Crystal	Space group	System	Method	Result
NiPtCo2	Pmma	at 8 GPa	PBEsol	longest Ni bond length in the first coordination shell 2.660 Å; change in cell volume -3.006 %
SnNi6Sr2	C2/m	+0.5% uniaxial strain along [100]	r²SCAN	longest Ni bond length in the first coordination shell 3.051 Å; average strain perpendicular to the loading direction -0.141 %
Ni3Fe	Pmmn	-1% biaxial strain in the (001) plane	PBEsol	longest Ni bond length in the first coordination shell 2.496 Å; (001) out-of-plane strain 0.858 %
Ni3Fe8Mn	Pmmm	-	r²SCAN	longest Ni bond length in the first coordination shell 2.496 Å
Al5Ni3	C2/m	-3% biaxial strain in the (001) plane	r²SCAN	longest Ni bond length in the first coordination shell 2.889 Å; (001) out-of-plane strain 3.422 %
WNiSe4	P2/c	-0.75% uniaxial strain along [100]	r²SCAN	longest Ni bond length in the first coordination shell 2.452 Å; average strain perpendicular to the loading direction 0.290 %
Sc2MnNi3	Cmmm	-	PBEsol	longest Ni bond length in the first coordination shell 3.200 Å
Bi3PtNi	P21/m	+0.75% uniaxial strain along [001]	r²SCAN	longest Ni bond length in the first coordination shell 2.860 Å
Ni5Mn3	Cmmm	+2% uniaxial strain along [010]	PBEsol	longest Ni bond length in the first coordination shell 2.638 Å; average strain perpendicular to the loading direction -0.719 %
NiLa4O8	Cmmm	-	r²SCAN	longest Ni bond length in the first coordination shell 2.001 Å
NiAgCu2	P2/m	+2% biaxial strain in the (100) plane	r²SCAN	longest Ni bond length in the first coordination shell 2.721 Å; (100) out-of-plane strain -1.573 %
CoPtNi6Si8	Pm	-3% biaxial strain in the (001) plane	r²SCAN	longest Ni bond length in the first coordination shell 2.810 Å; (001) out-of-plane strain 3.381 %
Ru3NiAl4	Cmmm	-0.8% uniaxial strain along [001]	r²SCAN	longest Ni bond length in the first coordination shell 2.977 Å; average strain perpendicular to the loading direction 0.226 %
Ni2FeB	Pnma	+0.5% biaxial strain in the (001) plane	PBEsol	longest Ni bond length in the first coordination shell 2.016 Å; (001) out-of-plane strain -0.474 %
Ni5Pd2Co5	C2/m	-3% biaxial strain in the (010) plane	r²SCAN	longest Ni bond length in the first coordination shell 2.643 Å; (010) out-of-plane strain 3.376 %
HfZrNi8As4	Cmmm	+1% biaxial strain in the (100) plane	r²SCAN	longest Ni bond length in the first coordination shell 2.610 Å; (100) out-of-plane strain -0.953 %